DFT results

[r²SCAN] MgCdSSe (P3m1), (11-20) surface, 12.5 Å film: mean distance to the nearest neighbour = 2.485 Å, distance between the film's outermost nuclei = 11.24 Å, shortest distance between two atoms = 2.370 Å
[PBE] C40 CrSi2, (0001) surface, slab thickness = 8.5 Å (remark: doubtful): mean distance to the nearest neighbour = 2.398 Å, distance between the film's outermost nuclei = 6.462 Å, shortest distance between two atoms = 2.338 Å
[PBEsol] Sc2InN3 (Immm, orthorhombic), (001) surface, slab thickness = 9.6 Å: mean distance to the nearest neighbour = 2.140 Å, distance between the film's outermost nuclei = 8.053 Å, shortest distance between two atoms = 2.110 Å
[PBE] WAl5 (P6322), (10-10) surface, 4.3 Å film: mean distance to the nearest neighbour = 2.636 Å, distance between the film's outermost nuclei = 3.088 Å, shortest distance between two atoms = 2.603 Å
[PBE] ScTe2Sb3Se (R3m, rhombohedral), (11-20) surface, slab thickness = 6.2 Å: mean distance to the nearest neighbour = 2.816 Å, distance between the film's outermost nuclei = 5.584 Å, shortest distance between two atoms = 2.577 Å
[PBE] NiAl2 (Immm, orthorhombic), (001) surface, slab thickness = 4.0 Å: mean distance to the nearest neighbour = 2.616 Å, distance between the film's outermost nuclei = 2.651 Å, shortest distance between two atoms = 2.616 Å
[PBEsol] CaAu2Cd, film with its surfaces parallel to the (110) planes, thickness ≈ 7 Å, Mg substituted for the outermost Ca: mean distance to the nearest neighbour = 2.850 Å, height between the outermost atoms = 4.699 Å, distance from a replaced site to the nearest atom of the rest of the film = 2.801 Å
[PBEsol] NbSiC2 (P63mc), (11-20) surface, 8.0 Å film: mean distance to the nearest neighbour = 1.903 Å, distance between the film's outermost nuclei = 6.584 Å, shortest distance between two atoms = 1.813 Å
[PBE] In2CS (R3m, rhombohedral), (11-20) surface, slab thickness = 7.7 Å: mean distance to the nearest neighbour = 2.259 Å, distance between the film's outermost nuclei = 6.100 Å, shortest distance between two atoms = 2.128 Å
[r2SCAN+rVV10] GeBi2Te4 (R-3m), sheet, 2 layers: mean distance to the nearest neighbour = 3.026 Å, height between the outermost atoms = 25.04 Å, mean spacing of the layers = 14.04 Å
[PBE] Ga5AlN6 (P31m, trigonal), (10-10) surface, slab thickness = 14.4 Å: mean distance to the nearest neighbour = 1.914 Å, distance between the film's outermost nuclei = 12.89 Å, shortest distance between two atoms = 1.848 Å
[PBEsol] chalcopyrite AgGaS2 (I-42d, tetragonal), (110) surface, slab thickness = 6.0 Å: mean distance to the nearest neighbour = 2.299 Å, distance between the film's outermost nuclei = 4.783 Å, shortest distance between two atoms = 2.200 Å
[r²SCAN] W2Mo2SeS3Te4, 2D slab: mean distance to the nearest neighbour = 2.526 Å, height between the outermost atoms = 3.525 Å, lattice constant a = 6.768 Å, lattice constant b = 11.73 Å, mean distance from S to its 3 nearest neighbours = 2.430 Å, mean distance from Se to its 3 nearest neighbours = 2.565 Å
[PBE] TiAl2 (Cmmm, orthorhombic), (100) surface, slab thickness = 5.9 Å: mean distance to the nearest neighbour = 2.764 Å, distance between the film's outermost nuclei = 4.119 Å, shortest distance between two atoms = 2.738 Å
[PBE] Pt2GeSi (Pmc21, orthorhombic), (010) surface, slab thickness = 12.2 Å: mean distance to the nearest neighbour = 2.423 Å, distance between the film's outermost nuclei = 10.72 Å, shortest distance between two atoms = 2.344 Å
[PBEsol] orthorhombic Cu2GeSe3 (Imm2), (100) surface, 8.0 Å film: mean distance to the nearest neighbour = 2.348 Å, distance between the film's outermost nuclei = 6.503 Å, shortest distance between two atoms = 2.316 Å
[PBE] TiMo, (001) film, about 10 Å thick ({211} on the underlying cubic axes), with Nb for the outermost Ti: mean distance to the nearest neighbour = 2.619 Å, height between the outermost atoms = 8.672 Å, distance from a replaced site to the nearest atom of the rest of the film = 2.538 Å
[PBE] bunsenite (NiO), (110) surface, slab thickness = 7.4 Å (remark: not the ground state; doubtful): mean distance to the nearest neighbour = 2.021 Å, distance between the film's outermost nuclei = 5.827 Å, shortest distance between two atoms = 1.949 Å
[PBEsol] Ga2Al3Sb5 (C2, monoclinic), (100) surface, slab thickness = 14.5 Å: mean distance to the nearest neighbour = 2.666 Å, distance between the film's outermost nuclei = 13.36 Å, shortest distance between two atoms = 2.623 Å
[PBE] zinc blende NbN, (110) surface, slab thickness = 6.7 Å: mean distance to the nearest neighbour = 1.997 Å, distance between the film's outermost nuclei = 5.283 Å, shortest distance between two atoms = 1.944 Å
[PBE+D3(BJ)] MgCaCl4 (P2/m, monoclinic), 2D slab, 2L: mean distance to the nearest neighbour = 2.554 Å, height between the outermost atoms = 8.686 Å, mean spacing of the layers = 5.840 Å
[PBEsol] Mn2Fe3 (C2/m, monoclinic), (001) surface, slab thickness = 8.8 Å: mean distance to the nearest neighbour = 2.391 Å, distance between the film's outermost nuclei = 8.015 Å, shortest distance between two atoms = 2.363 Å
[PBE] Sr2MgB2O6 (C2/m, monoclinic), (100) surface, slab thickness = 8.0 Å: mean distance to the nearest neighbour = 1.665 Å, distance between the film's outermost nuclei = 7.768 Å, shortest distance between two atoms = 1.351 Å
[PBE] TiN, (110) surface, slab thickness = 7.5 Å: mean distance to the nearest neighbour = 2.026 Å, distance between the film's outermost nuclei = 5.931 Å, shortest distance between two atoms = 1.982 Å
[PBE] Cu3Sn (Pmmn), (100) surface, 8.7 Å film: mean distance to the nearest neighbour = 2.639 Å, distance between the film's outermost nuclei = 6.941 Å, shortest distance between two atoms = 2.592 Å
[PBE] ZnS2 (Pa-3, cubic), (001) surface, slab thickness = 12.0 Å: mean distance to the nearest neighbour = 2.209 Å, distance between the film's outermost nuclei = 10.47 Å, shortest distance between two atoms = 2.082 Å
[PBE] Hf2ZrMoC4 (C2/m, monoclinic), (010) surface, slab thickness = 4.9 Å: mean distance to the nearest neighbour = 2.164 Å, distance between the film's outermost nuclei = 3.365 Å, shortest distance between two atoms = 2.042 Å
[PBEsol] TaNbCS (Imm2), (010) surface, 9.5 Å film: mean distance to the nearest neighbour = 2.262 Å, distance between the film's outermost nuclei = 8.173 Å, shortest distance between two atoms = 2.110 Å
[PBEsol] InGaAlN3 (P3m1, trigonal), (11-20) surface, slab thickness = 9.8 Å: mean distance to the nearest neighbour = 1.914 Å, distance between the film's outermost nuclei = 8.750 Å, shortest distance between two atoms = 1.809 Å
[PBE] HgMgSeTe (R3m, rhombohedral), (11-20) surface, slab thickness = 13.5 Å: mean distance to the nearest neighbour = 2.669 Å, distance between the film's outermost nuclei = 12.24 Å, shortest distance between two atoms = 2.552 Å
[PBEsol] CoMnP2 (Pmn21, orthorhombic), (010) surface, slab thickness = 15.3 Å (remark: doubtful): mean distance to the nearest neighbour = 2.211 Å, distance between the film's outermost nuclei = 14.48 Å, shortest distance between two atoms = 2.188 Å
[PBEsol] ZrTiSi2 (Pmn21), (100) surface, 7.4 Å film: mean distance to the nearest neighbour = 2.491 Å, distance between the film's outermost nuclei = 5.714 Å, shortest distance between two atoms = 2.377 Å